DFT results

V4Zn (I4/mmm) by DFT-r2SCAN -> principal component of the electric field gradient at the zinc site -1.60 ×10²¹ V/m², electric field gradient asymmetry η at the zinc nucleus 0.02, unsigned quadrupole coupling constant (QCC) of Zn 4.71 MHz, highest NQR transition frequency for Zn 1.41 MHz
F2O12Sr3Ta4 (R-3m) by DFT-r2SCAN -> principal component of the electric field gradient at the strontium site -8.74 ×10²¹ V/m², electric field gradient asymmetry η at the strontium nucleus 0.32, unsigned quadrupole coupling constant (QCC) of Sr 64.4 MHz, highest NQR transition frequency for Sr 10.6 MHz, principal component of the electric field gradient at the fluorine site -0.20 ×10²¹ V/m², electric field gradient asymmetry η at the fluorine nucleus 0.00